First-principles data

compound, space group, case, method, remark, result
Ag1 Al1 Cd2 Se4, "I-42m, tetragonal", "(001) surface, half a plane of Cd termination above 2 Se", r2SCAN+rVV10, -, surface energy 0.55 J/m²
As1 Cd2 Cl2, "P21/c, monoclinic", "Cd monovacancy, at (0.44, 0.59, 0.24), Wyckoff 4e, for the growth condition that minimizes the defect's E_f", r2SCAN+rVV10 with HSE06 band edges, further charges may be stable, formation energy with Fermi level in mid gap 0.82 eV